First-principles data

formula; method; remark; result
B₁₄.₉Si₈.₉Al₈.₆Ti₄.₈O₆₂.₈ glass; r2SCAN with HSE06's shift; a learned potential made the glass; "calculated Tauc gap 4.753 eV; n at 633 nm 1.603"
amorphous Si5Se95; r2SCAN with HSE06's shift; "a learned potential made the glass; this method failed a lab check: Tauc gap, between like materials"; calculated Tauc gap 1.471 eV
Si₃₀.₃P₂.₆O₆₇.₁ glass; r2SCAN with HSE06's shift; a learned potential made the glass; "calculated Tauc gap 7.417 eV; n at 633 nm 1.461"
HZO glass (Hf:Zr = 60:40); r2SCAN with HSE06's shift; a learned potential made the glass; "calculated Tauc gap 5.197 eV; n at 633 nm 2.145"